{"formula": "HfO2, tetragonal, S.G. P42/nmc, cation sites 12.5% Y and 12.5% Ta", "case": "stress-free, one quasi-random Hf24Y4Ta4O64 cell", "xc": "r²SCAN+rVV10", "remark": "not checked against measurements", "shortest edge of the pseudocubic cell [Å]": 5.084, "middle edge of the pseudocubic cell [Å]": 5.096, "longest edge of the pseudocubic cell [Å]": 5.165}
{"formula": "Si-doped antipolar orthorhombic HfO2 (Pbca, 12.5% cation substitution, dopants filling neighboring cation planes one after another, planes normal to the polar-phase b axis)", "case": "stress-free, Hf28Si4O64 cell", "xc": "r²SCAN+rVV10", "remark": "not checked against measurements", "shortest edge of the pseudocubic cell [Å]": 4.939, "middle edge of the pseudocubic cell [Å]": 5.050, "longest edge of the pseudocubic cell [Å]": 5.163}
{"formula": "dual cation-doped m-ZrO2 (P21/c) with Gd on 6.25% and Ge on 3.12% of cation sites and charge-compensating vacancies on 1.56% of O sites", "case": "stress-free, one quasi-random Zr29Gd2GeO63 cell", "xc": "GGA-PBEsol", "remark": "not checked against measurements", "shortest edge of the pseudocubic cell [Å]": 5.162, "middle edge of the pseudocubic cell [Å]": 5.220, "longest edge of the pseudocubic cell [Å]": 5.317}
{"formula": "Al-doped antipolar o-Hf0.5Zr0.5O2 (Pbca), Al on 6.25% of cation sites, 1.56% compensating and 3.12% uncompensated V_O as fractions of O sites", "case": "stress-free, one quasi-random Hf15Zr15Al2O61 cell", "xc": "GGA-PBEsol", "remark": "not checked against measurements", "shortest edge of the pseudocubic cell [Å]": 4.993, "middle edge of the pseudocubic cell [Å]": 5.033, "longest edge of the pseudocubic cell [Å]": 5.190}
{"formula": "Ca-doped tetragonal (P42/nmc) HfO2 with Ca on 3.12% of cation sites and compensating vacancies on 1.56% of O sites", "case": "clamped to the polar phase's (001) plane at -1% biaxial strain, in its own lowest orientation, one quasi-random Hf31CaO63 cell", "xc": "GGA-PBEsol", "remark": "not checked against measurements", "shortest edge of the pseudocubic cell [Å]": 4.971, "middle edge of the pseudocubic cell [Å]": 5.077, "longest edge of the pseudocubic cell [Å]": 5.180}
{"formula": "P42/nmc-phase Hf0.5Zr0.5O2 whose cation sites are 3.12% Al and whose anion sites are 1.56% F", "case": "stress-free, one quasi-random Zr16Hf15AlO63F cell", "xc": "LDA", "remark": "not checked against measurements", "shortest edge of the pseudocubic cell [Å]": 5.014, "middle edge of the pseudocubic cell [Å]": 5.016, "longest edge of the pseudocubic cell [Å]": 5.103}
{"formula": "Tm-doped tetragonal (P42/nmc) HfO2 with Tm on 12.5% of cation sites and compensating vacancies on 3.12% of O sites", "case": "stress-free, one quasi-random Hf28Tm4O62 cell", "xc": "r²SCAN", "remark": "not checked against measurements; the tetragonal cell is distorted, and is tetragonal only on average; nearer to cubic than to tetragonal", "shortest edge of the pseudocubic cell [Å]": 5.118, "middle edge of the pseudocubic cell [Å]": 5.120, "longest edge of the pseudocubic cell [Å]": 5.126}
{"formula": "monoclinic (P21/c) Hf0.5Zr0.5O2 with Dy on 6.25% of the cation sites and compensating vacancies on 1.56% of the O sites", "case": "stress-free, one quasi-random Hf15Zr15Dy2O63 cell", "xc": "HSE", "remark": "not checked against measurements", "shortest edge of the pseudocubic cell [Å]": 5.172, "middle edge of the pseudocubic cell [Å]": 5.197, "longest edge of the pseudocubic cell [Å]": 5.336}
{"formula": "Gd-doped tetragonal (P42/nmc) Hf0.5Zr0.5O2 with Gd on 6.25% of cation sites and compensating vacancies on 1.56% of O sites", "case": "clamped to the polar phase's (001) plane at -1% biaxial strain, in its own lowest orientation, one quasi-random Hf15Zr15Gd2O63 cell", "xc": "r²SCAN", "remark": "not checked against measurements; the tetragonal cell is distorted, and is tetragonal only on average", "shortest edge of the pseudocubic cell [Å]": 5.020, "middle edge of the pseudocubic cell [Å]": 5.219, "longest edge of the pseudocubic cell [Å]": 5.231}
{"formula": "Tm-doped m-ZrO2 (P21/c), 12.5 cat% Tm, with 3.12% compensating O vacancies", "case": "stress-free, one quasi-random Zr28Tm4O62 cell", "xc": "GGA-PBEsol", "remark": "not checked against measurements", "shortest edge of the pseudocubic cell [Å]": 5.190, "middle edge of the pseudocubic cell [Å]": 5.207, "longest edge of the pseudocubic cell [Å]": 5.343}
{"formula": "Lu/Nb-codoped ZrO2 in the antipolar Pbca phase, 6.25 cation% Lu and 6.25 cation% Nb", "case": "stress-free, one quasi-random Zr28Lu2Nb2O64 cell", "xc": "r²SCAN", "remark": "not checked against measurements", "shortest edge of the pseudocubic cell [Å]": 5.044, "middle edge of the pseudocubic cell [Å]": 5.099, "longest edge of the pseudocubic cell [Å]": 5.267}
{"formula": "antipolar Pbca phase of Hf0.5Zr0.5O2 with Co substituted on 6.25% of the cation sites and 3.12% of the O sites vacant for charge compensation", "case": "stress-free, one quasi-random Hf15Zr15Co2O62 cell", "xc": "r²SCAN", "remark": "not checked against measurements", "shortest edge of the pseudocubic cell [Å]": 5.017, "middle edge of the pseudocubic cell [Å]": 5.098, "longest edge of the pseudocubic cell [Å]": 5.237}
{"formula": "antipolar orthorhombic (Pbca) ZrO2 with Ca on 3.12% of the cation sites and compensating vacancies on 1.56% of the O sites", "case": "clamped to the polar phase's (001) plane at +2% biaxial strain, in its own lowest orientation, one quasi-random Zr31CaO63 cell", "xc": "r²SCAN", "remark": "not checked against measurements", "shortest edge of the pseudocubic cell [Å]": 4.978, "middle edge of the pseudocubic cell [Å]": 5.177, "longest edge of the pseudocubic cell [Å]": 5.394}
{"formula": "Ni-doped m-HfO2 (P21/c), 3.12 cat% Ni, with 1.56% compensating O vacancies", "case": "stress-free, one quasi-random Hf31NiO63 cell", "xc": "LDA", "remark": "not checked against measurements", "shortest edge of the pseudocubic cell [Å]": 5.049, "middle edge of the pseudocubic cell [Å]": 5.132, "longest edge of the pseudocubic cell [Å]": 5.217}
{"formula": "Mg-doped tetragonal (P42/nmc) Hf0.5Zr0.5O2 with Mg on 6.25% of cation sites and compensating vacancies on 3.12% of O sites", "case": "clamped to the polar phase's (001) plane at +2% biaxial strain, in its own lowest orientation, one quasi-random Hf15Zr15Mg2O62 cell", "xc": "r²SCAN+rVV10", "remark": "not checked against measurements; the tetragonal cell is distorted, and is tetragonal only on average", "shortest edge of the pseudocubic cell [Å]": 5.024, "middle edge of the pseudocubic cell [Å]": 5.146, "longest edge of the pseudocubic cell [Å]": 5.324}
{"formula": "monoclinic (P21/c) Hf0.5Zr0.5O2 with Sc on 3.12% of the cation sites and Ta on 3.12% of the cation sites", "case": "stress-free, one quasi-random Hf15Zr15ScTaO64 cell", "xc": "GGA-PBEsol", "remark": "not checked against measurements", "shortest edge of the pseudocubic cell [Å]": 5.106, "middle edge of the pseudocubic cell [Å]": 5.187, "longest edge of the pseudocubic cell [Å]": 5.277}
{"formula": "tetragonal (P42/nmc) HfO2 with Sn on 3.12% of the cation sites", "case": "stress-free, one quasi-random Hf31SnO64 cell", "xc": "r²SCAN+rVV10", "remark": "not checked against measurements", "shortest edge of the pseudocubic cell [Å]": 5.048, "middle edge of the pseudocubic cell [Å]": 5.048, "longest edge of the pseudocubic cell [Å]": 5.184}
{"formula": "Er-doped m-Hf0.5Zr0.5O2 (P21/c), 12.5 cat% Er, with 3.12% compensating O vacancies", "case": "stress-free, one quasi-random Hf14Zr14Er4O62 cell", "xc": "GGA-PBEsol", "remark": "not checked against measurements", "shortest edge of the pseudocubic cell [Å]": 5.157, "middle edge of the pseudocubic cell [Å]": 5.207, "longest edge of the pseudocubic cell [Å]": 5.309}
{"formula": "polar Pca2₁ Hf0.5Zr0.5O2 containing Al on 6.25% of cation sites together with compensating O-site vacancies on 1.56% of O sites", "case": "clamped to the polar phase's (111) plane at -1% biaxial strain, in its own lowest orientation, one quasi-random Hf15Zr15Al2O63 cell", "xc": "LDA", "remark": "not checked against measurements", "shortest edge of the pseudocubic cell [Å]": 4.971, "middle edge of the pseudocubic cell [Å]": 4.980, "longest edge of the pseudocubic cell [Å]": 5.157}
{"formula": "Gd-doped tetragonal (P42/nmc) ZrO2 with Gd on 6.25% of cation sites and compensating vacancies on 1.56% of O sites", "case": "clamped to the polar phase's (111) plane at +1% biaxial strain, in its own lowest orientation, one quasi-random Zr30Gd2O63 cell", "xc": "r²SCAN+rVV10", "remark": "not checked against measurements", "shortest edge of the pseudocubic cell [Å]": 5.117, "middle edge of the pseudocubic cell [Å]": 5.128, "longest edge of the pseudocubic cell [Å]": 5.227}
{"formula": "Y-doped tetragonal (P42/nmc) HfO2 with Y on 12.5% of cation sites and compensating vacancies on 3.12% of O sites", "case": "clamped to the polar phase's (111) plane at +2% biaxial strain, in its own lowest orientation, one quasi-random Hf28Y4O62 cell", "xc": "r²SCAN", "remark": "not checked against measurements; the tetragonal cell is distorted, and is tetragonal only on average", "shortest edge of the pseudocubic cell [Å]": 5.161, "middle edge of the pseudocubic cell [Å]": 5.163, "longest edge of the pseudocubic cell [Å]": 5.171}
{"formula": "ZrO2, tetragonal, S.G. P42/nmc, cation sites 12.5% Y and 12.5% Nb", "case": "stress-free, one quasi-random Zr24Y4Nb4O64 cell", "xc": "GGA-PBEsol", "remark": "not checked against measurements", "shortest edge of the pseudocubic cell [Å]": 5.095, "middle edge of the pseudocubic cell [Å]": 5.113, "longest edge of the pseudocubic cell [Å]": 5.175}
{"formula": "tetragonal (P42/nmc) HfO2 with Al on 6.25% of the cation sites and Nb on 6.25% of the cation sites", "case": "clamped to the polar phase's (001) plane at -2% biaxial strain, in its own lowest orientation, one quasi-random Hf28Al2Nb2O64 cell", "xc": "r²SCAN+rVV10", "remark": "not checked against measurements; the tetragonal cell is distorted, and is tetragonal only on average", "shortest edge of the pseudocubic cell [Å]": 4.879, "middle edge of the pseudocubic cell [Å]": 5.130, "longest edge of the pseudocubic cell [Å]": 5.260}
{"formula": "Sr-doped m-ZrO2 (P21/c), 3.12 cat% Sr, with 1.56% compensating O vacancies", "case": "clamped to the polar phase's (001) plane at -1% biaxial strain, in its own lowest orientation, one quasi-random Zr31SrO63 cell", "xc": "GGA-PBEsol", "remark": "not checked against measurements", "shortest edge of the pseudocubic cell [Å]": 5.005, "middle edge of the pseudocubic cell [Å]": 5.214, "longest edge of the pseudocubic cell [Å]": 5.339}
{"formula": "polar Pca2₁ HfO2 containing Sr on 3.12% of cation sites together with compensating O-site vacancies on 1.56% of O sites", "case": "clamped to the polar phase's (001) plane at -3% biaxial strain, in its own lowest orientation, one quasi-random Hf31SrO63 cell", "xc": "GGA-PBEsol", "remark": "not checked against measurements", "shortest edge of the pseudocubic cell [Å]": 4.872, "middle edge of the pseudocubic cell [Å]": 5.083, "longest edge of the pseudocubic cell [Å]": 5.298}
{"formula": "Cr-doped m-HfO2 (P21/c), 12.5 cat% Cr, with 3.12% compensating O vacancies", "case": "stress-free, one quasi-random Hf28Cr4O62 cell", "xc": "HSE", "remark": "not checked against measurements", "shortest edge of the pseudocubic cell [Å]": 5.121, "middle edge of the pseudocubic cell [Å]": 5.123, "longest edge of the pseudocubic cell [Å]": 5.286}
{"formula": "antipolar orthorhombic (Pbca) ZrO2 with Sc on 6.25% of the cation sites and compensating vacancies on 1.56% of the O sites", "case": "clamped to the polar phase's (111) plane at +2% biaxial strain, in its own lowest orientation, one quasi-random Zr30Sc2O63 cell", "xc": "GGA-PBEsol", "remark": "not checked against measurements", "shortest edge of the pseudocubic cell [Å]": 5.070, "middle edge of the pseudocubic cell [Å]": 5.127, "longest edge of the pseudocubic cell [Å]": 5.276}
{"formula": "non-polar orthorhombic (Pbcn) Hf0.5Zr0.5O2 with Sb on 6.25% of the cation sites and compensating vacancies on 1.56% of the O sites", "case": "stress-free, one quasi-random Hf15Zr15Sb2O63 cell", "xc": "r²SCAN", "remark": "not checked against measurements", "shortest edge of the pseudocubic cell [Å]": 4.969, "middle edge of the pseudocubic cell [Å]": 5.242, "longest edge of the pseudocubic cell [Å]": 5.722}
{"formula": "ZrO2, tetragonal, S.G. P42/nmc, cation sites 6.25% Sc and 3.12% Mo", "case": "stress-free, one quasi-random Zr29Sc2MoO64 cell", "xc": "GGA-PBEsol", "remark": "not checked against measurements", "shortest edge of the pseudocubic cell [Å]": 5.068, "middle edge of the pseudocubic cell [Å]": 5.069, "longest edge of the pseudocubic cell [Å]": 5.168}
{"formula": "Ca-doped m-Hf0.5Zr0.5O2 (P21/c), 6.25 cat% Ca, with 3.12% compensating O vacancies", "case": "stress-free, one quasi-random Hf15Zr15Ca2O62 cell", "xc": "HSE", "remark": "not checked against measurements", "shortest edge of the pseudocubic cell [Å]": 5.152, "middle edge of the pseudocubic cell [Å]": 5.207, "longest edge of the pseudocubic cell [Å]": 5.321}
{"formula": "tetragonal HfO2 in P42/nmc with La at 6.25% and Y at 6.25% of the cation sites and O vacancies at 3.12% of the O sites for charge neutrality", "case": "stress-free, one quasi-random Hf28La2Y2O62 cell", "xc": "LDA", "remark": "not checked against measurements; the tetragonal cell is distorted, and is tetragonal only on average", "shortest edge of the pseudocubic cell [Å]": 5.067, "middle edge of the pseudocubic cell [Å]": 5.071, "longest edge of the pseudocubic cell [Å]": 5.100}
{"formula": "La-doped m-ZrO2 (P21/c), 6.25 cat% La, with 1.56% compensating O vacancies", "case": "clamped to the polar phase's (111) plane at -3% biaxial strain, in its own lowest orientation, one quasi-random Zr30La2O63 cell", "xc": "r²SCAN+rVV10", "remark": "not checked against measurements", "shortest edge of the pseudocubic cell [Å]": 5.137, "middle edge of the pseudocubic cell [Å]": 5.143, "longest edge of the pseudocubic cell [Å]": 5.282}